Compound  Symmetry  System  Method  Mean atomic volume [Å³/atom]
CoZn2  Fm-3m  no spin  r2SCAN  14
O11Ta12  I4/mmm  -  r2SCAN  13
NiCoO3  R3  -  r2SCAN+U  9
H2Li2P2Zn3  P2_12_12_1  -  r2SCAN  14
Rh2Se4Sr  P2/c  -  r2SCAN  23
Al11Ni12Si  P-3m1  -  r2SCAN  12
Hf2Se5  Cmcm  -  r2SCAN+rVV10  27
Fe2LiNbPSi  P4/nmm  -  r2SCAN  14